{"formula": "Zr2P3S", "sg": "P4mm", "xc": "DFT-r2SCAN", "ħω_p (intraband, unscreened) [eV]": 4.91, "lowest unscreened intraband plasma energy over electric-field directions [eV]": 1.08, "energy of the lowest plasmon mode [eV]": 19.90, "solar absorptance αs (opaque) [%]": 47, "fraction of daylight transmitted by a 10-nm-thick film [%]": 20, "bandwidth of hyperbolic dispersion [eV]": 0.60}
{"formula": "Pd2La2Si", "sg": "Immm", "xc": "DFT-r2SCAN", "C11 [GPa]": 147, "C12 [GPa]": 61.7, "C13 [GPa]": 79.8, "C22 [GPa]": 143, "C23 [GPa]": 67.4, "C33 [GPa]": 128}